Calculated properties

rev-vdW-DF2 gives CH3CH2I coadsorbed with EtCp on Rh(111) (EtCp preadsorbed at 1.9 nm⁻²) (simulation cell of 1.57 nm² in the surface plane) (remark: this method missed its lab check on clean surfaces; the clean surface's cell may differ in width) a change in adsorbate binding energy from the clean surface (positive = weakened, negative = strengthened) of 0.21 eV. r2SCAN ΔSCF on r2SCAN+rVV10 geometries predicts that an O atom (bonded to H and O, and to Ga of the surface) of intact adsorbed H2O2 on clean (110) surface of In0.5Ga0.5As (at a coverage of 0.69/nm²) (remark: not checked against measurements; the alloy is an ordered stand-in; at best metastable, as a reacted form is lower) has an initial-state O 1s binding-energy shift referenced to O with H and O neighbors in gas-phase H2O2 of 1.51 eV. harmonic transition-state theory on RPBE//rev-vdW-DF2 predicts that chlorine transfer to the surface (RuCl2(CO)3* → RuCl(CO)3* + Cl*) on Al-terminated RuAl(100) with an initial Al adatom density of 14.9 nm⁻² (simulation cell of 1.07 nm² in the surface plane) (remark: it may split as it lands; the layer is metastable; a lower path, on which other bonds change too, may exist; may be too fast, as any rise to the separated fragments isn't counted) has a log₁₀ of the forward rate constant k_f (s⁻¹) at 200 °C of 6.1, a log₁₀ of the forward rate constant k_f (s⁻¹) at 300 °C of 7.3 and a log₁₀ of the forward rate constant k_f (s⁻¹) at 400 °C of 8.1. HSE06 on r2SCAN+rVV10 geometries predicts that TiO2:S (α-PbO2 structure, 1 S_O in the 16-f.u. cell) (stress-free P1 structure) (remark: not checked against measurements; the α-PbO2-type cell's phonons weren't tested) has a calculated E_g of 3.19 eV. ωB97X-D3(BJ) predicts that the transition state of the gas-phase protolysis TaH3Cp2 + CH3SH → TaH2(CH3S)Cp2 + H2 (S = 0 pathway) has a d(H–H) of the forming bond of 0.89 Å and a forming-bond H-H bond order (Mayer) of 0.47. TASK on r2SCAN+rVV10 geometries gives antimony-doped 2H-MoTe2 (P63/mmc) at a doping concentration of 1.6×10²¹ cm⁻³ (6.25% of Te sites) (bulk layered structure, periodically repeated neutral impurities, r2SCAN+rVV10 lattice of the pure host, spin-orbit coupling not included) (remark: not checked against measurements) a dopant-induced VB edge shift (host-core reference) of 0.317 eV, a band-unfolding weight of the VBM state of 70 %, an atom-projected weight of Sb at the valence band edge E_V of 14 %, a host-core-aligned shift of the conduction band minimum (CBM) with doping of 0.055 eV, an unfolded spectral weight of the conduction band minimum of 93 % and a Sb-projected weight of the conduction-band edge of 0.9 %. HSE06 (partly with r2SCAN force constants) + T-matrix gives a La-for-In substitution in wurtzite indium(III) nitride (P63mc, hexagonal) (zero net charge) (remark: not checked against measurements) a lowest resonance frequency of phonon scattering from scattering phase shifts, sharp and broad resonances alike of 2.3 THz. HSE06 predicts that a Ga atom (bonded to 3 N at 1.91 to 1.93 Å and 1 F at 1.91 Å; bonded to the added F; 1.1 Å into the GaN from the interface at the Ga face (0001) of GaN) at an O vacancy with added 2 F (charge 0; 0.7 Å into the amorphous Al2O3 from the interface at the Ga face (0001) of GaN) in a stack of Al2O3 film on the GaN(0001) substrate (remark: one small model of the interface; the glass has partly ordered) has a ground-state IAO charge of Ga of 0.99 e. PBEsol on r2SCAN geometries gives substitutional tin on an titanium site in a-Ti35Al15N50 (mean across local environments, one per site) (remark: not checked against measurements; a learned potential made the glass; some hops don't start from their lowest state; some hops differ from the host atom's; only 1 site gave a value; sites were chosen for an easy hop of the host's atom) a binding energy of the solute–V_Ti pair at neighbouring sites (positive = bound) of 0.60 eV and an E_a(vacancy hop) − E_a(Ti self-hop), from barrier difference minus vacancy binding of -0.75 eV. r2SCAN predicts that the H_i-N_i defect pair in ruthenium metal (P63/mmc, hexagonal) (96-site cell, pair separation 2.75 Å, 2 common host neighbours, H with 6 and N with 6 Ru neighbours) (remark: not checked against measurements) has an E_b (positive if bound) of -0.089 eV. DLPNO-CCSD(T)/CBS//B3LYP-D4 plus ωB97M-V/SMD solvation gives the aqueous cleavage of the Ge-Si bond of GeH2(SiH3)-SiH3 (a cluster model of SiGe) by F⁻ (no further explicit waters, etchant at 1 mol/L, direct path with no adduct) (remark: this method missed its lab check; rough, as its top isn't a saddle; with so few waters the barrier may be far off; ωB97M-V's barriers for Ge and SiGe are far above those from measured etch rates) a Gibbs free energy barrier at 25 °C (largest rise from the reactants or any preceding minimum) of 102.6 kJ mol⁻¹ and a common logarithm of the transition-state theory (TST) rate per bond per second in 1 molar etchant at 25 °C of -5.2. PBEsol gives Re diffusion along the coincidence-site-lattice interface between Ru(0001) and Ti-terminated TiN(111) (16:13 heterointerface supercell, azimuthal angle 13.9°, misfit strain of 0.3% and 0.3% accommodated in TiN) (remark: the same calculation in r2SCAN missed its lab check; an idealized interface) an Arrhenius activation energy for diffusion along [2-1-10], including any point-defect formation term of 4.75 eV, an Arrhenius activation energy for diffusion along [01-10], including any point-defect formation term of 4.75 eV, a minimum activation energy over directions, referenced to bulk diffusion of -0.85 eV and a difference between grain-boundary and bulk activation energies plus segregation energy (lowest-barrier direction) of -0.91 eV. HSE06 on r2SCAN geometries gives an In atom (bonded to 5 O at 2.10 to 2.26 Å) in amorphous oxide with a metal composition of In:Ga:Zn = 3:1:1 (defect-free, melt-quenched sample 6) (remark: such values missed their lab check, which had only other elements; a learned potential made the glass) a ¹¹⁵In nuclear quadrupole coupling constant (C_Q) of 319 MHz. DD-r2SCAN gives the S–H complex (S_O–H_i) in beta-gallia (C2/m, monoclinic) (at the O site with 3 Ga neighbors (average distance 1.91 Å), spin moment 0 μB in the +3 charge state and 1 μB in the +2 charge state) (remark: a lower electronic state was found; one charge is never the lowest (negative U); the pair isn't bound at some charges; one vibration describes it poorly; the host also self-traps holes; such barriers missed their lab check, and real ones can be far lower) a ΔE_b for hole capture, q = +2 (classical, from potential energy curves along the configuration coordinate) of 0.22 eV. transition-state theory on HSE06-D3(BJ)//r2SCAN+rVV10 with a ωB97M-V cluster correction predicts that the etch step (*CH2)2(*O)SiF + HF(g) + NH3(g) → (*CH2)2SiF2 + *OH + NH3(g) (HF breaking the Si-O back bond, with NH3 as the proton's relay; CH2 in place of two of the site's O neighbours) on hydroxylated α-cristobalite SiO2(101) (4.9 OH/nm², single silanols) (periodic slab with a lateral area of 1.63 nm²) (remark: r2SCAN+rVV10 missed its lab check on barriers) has a log10 of the elementary-step rate constant in s⁻¹ from the adsorbed state at T = 25 °C of -17.6, a log10 of the elementary-step rate constant in s⁻¹ from the adsorbed state at T = 250 °C of -5.5 and a log10 of the elementary-step rate constant in s⁻¹ from the adsorbed state at T = 600 °C of 0.8. PBE0-D3(BJ)//ωB97X-D3(BJ) predicts that gaseous Cr(C6H6) (name: (benzene)chromium) (remark: not checked against measurements) has an IP_vert of 5.51 eV, an adiabatic IP of 5.36 eV, a vertical electron affinity EA_v of -0.08 eV, an adiabatic electron affinity for forming the anion as weakly bound fragments of 0.26 eV and a vertical detachment energy of the anion (weakly bound fragments) of 0.44 eV.